Simulation summary

According to r2SCAN + Landauer transport, the fcc-Cu(111)/CsCl-structured RuAl(110) heterointerface (stack order bottom → top, 12:5 coincidence-lattice match, strained by at most 1.9%, twist angle 5° between consecutive crystals' close-packed rows) (remark: this method missed its lab check on sharp joins of pure metals; an idealized interface; it has moments that may be an artifact) has a RA of 1.04 fΩ m², a mean probability of electron backscattering into the lower Cu for incidence from that side of 51.8 %, a mean electron reflection probability for incidence from the upper RuAl of 59.8 % and a G/A (Landauer) of 0.5386 ×10¹⁵ S/m².